Computed values

Crystal, Symmetry, Method, Result
AgAuLa, P-6m2, r²SCAN, absorptive part of the interband relative permittivity at 0.5 eV 51; absorptive part of the interband relative permittivity at 0.75 eV 46; absorptive part of the interband relative permittivity at 1 eV 39; absorptive part of the interband relative permittivity at 1.25 eV 35; absorptive part of the interband relative permittivity at 1.5 eV 22; absorptive part of the interband relative permittivity at 2 eV 7.7
CuSiTi, Pnma, r²SCAN, C44 113 GPa; C55 77.3 GPa; C66 98.4 GPa
Rh₂Sc, Fd-3m, r²SCAN, average Bader charge of Sc 1.62 e; average Bader charge of Rh -0.81 e
SrLa2GeN4, Cmcm, r2SCAN shifted to the HSE06 gap, calculated onset–gap separation (E_onset − E_gap) 0.64 eV; direct absorption onset at α = 10 μm⁻¹ 2.80 eV; 589 nm absorption coefficient due to k-conserving transitions 0.23 per μm; ideal solar cell efficiency for a 0.5 μm thick absorber with direct absorption only 12.9 %
CrMoNb₂, Imma, r²SCAN, N_4d(EF) of Nb in states/(eV·Nb atom) 0.48; N_4d(EF) of Mo in states/(eV·Mo atom) 0.47; N_3d(EF) of Cr in states/(eV·Cr atom) 0.98
AgMoNbO₆, P-31c, HSE, calculated band gap 2.01 eV
Bi5Os2O12, C2/m, r2SCAN shifted to the HSE06 gap, refractive index in the long-wavelength limit 2.88; ε∞ 8.29; index of refraction n for 589 nm light 2.29; birefringence Δn at long wavelengths 0.590; birefringence value (Δn) at λ = 589 nm 0.827; direct absorption onset at α = 1 μm⁻¹ 1.02 eV
Y4ScS4, I4/m, r²SCAN, EFG Vzz (Y) 0.10 ×10²¹ V/m²; EFG asymmetry parameter η at the Y site 0.41; EFG Vzz (Sc) 0.89 ×10²¹ V/m²; EFG asymmetry parameter η at the Sc site 0.00; Sc NQCC (absolute value) 4.74 MHz; highest NQR transition frequency for Sc 1.02 MHz
ZnIn3Ga3Ge2, P-62m, r²SCAN, real permittivity ε′ at 633 nm -42; ε″(633 nm) 39
Ag₂MgSc₃, P4/mmm, r²SCAN, absorptive part of the interband relative permittivity at 0.5 eV 47; absorptive part of the interband relative permittivity at 0.75 eV 22; absorptive part of the interband relative permittivity at 1 eV 16; absorptive part of the interband relative permittivity at 1.25 eV 16; absorptive part of the interband relative permittivity at 1.5 eV 14; absorptive part of the interband relative permittivity at 2 eV 10
C15H11BrO2S, P-1, r2SCAN+rVV10, effective mass of electrons (18° from the normal to the a–c plane) 4.7 m_0; effective mass mn* for electrons 12° away from [1−11] 6.7 m_0; effective mass mn* for electrons 20° away from [10−1] 18 m_0
AgAu₇Bi₂In₂, C2/m, r²SCAN, electronic DOS at the Fermi energy 0.38 per eV per atom
Fe₂MoPt₅, Pbam, r²SCAN, largest on-site spin moment (sphere-integrated) 3.39 μ_B; relative energy of the lowest-lying non-altermagnetic spin structure (lowest altermagnet taken as zero) -14 meV per magnetic atom
PaCo5P2, Immm, r²SCAN, Pa-site μ_spin magnitude (incl. SOC) 0.18 μ_B; Co-site μ_spin magnitude (incl. SOC) 0.28 μ_B; total spin magnetization with SOC 0.91 μB per formula unit
CmAs, Fm-3m, r2SCAN+rVV10, heat of formation -1.62 eV per atom
Pb₃Se₆Tl₂U, C2/m, r2SCAN+rVV10, mean atomic volume 29.8 Å³ per atom
CrLi₄O₁₂W₃, P1, r2SCAN+U, heat of formation -2.30 eV per atom
Cu₈Zn, I4/mmm, r²SCAN, dNN(Cu–Cu) 2.52 Å; Cu–Zn nearest-neighbor distance 2.55 Å
K4Ce3PuSe8, R-3m, r2SCAN+rVV10, average Bader charge of K 0.80 e; average Bader charge of Ce 1.81 e; average Bader charge of Pu 1.76 e; average Bader charge of Se -1.30 e
LaPt2Ga5, Immm, r²SCAN, absorptive part of the interband relative permittivity at 0.5 eV 33; absorptive part of the interband relative permittivity at 0.75 eV 35; absorptive part of the interband relative permittivity at 1 eV 32; absorptive part of the interband relative permittivity at 1.25 eV 29; absorptive part of the interband relative permittivity at 1.5 eV 27; absorptive part of the interband relative permittivity at 2 eV 23
C₂InSnY₄, P-6m2, r²SCAN, EFG Vzz (C) 0.51 ×10²¹ V/m²; EFG asymmetry parameter η at the C site 0.00
Sn2SbTe, R-3m, r2SCAN+rVV10, λ at the reflectance dip 610 nm; reflectivity at the dip 71 %
ordered Rb₀.₅K₀.₅NO₃, C2/c, r²SCAN, effective mass mn* for electrons 2° away from [101] 1.9 m_0; conduction-band effective mass along b 2.2 m_0; effective mass mn* for electrons 11° away from [10−1] 5.0 m_0
InNp₃Rb₃S₈, R-3m, r2SCAN+rVV10, In NQCC (absolute value) 3.38 MHz; highest NQR transition frequency for In 0.563 MHz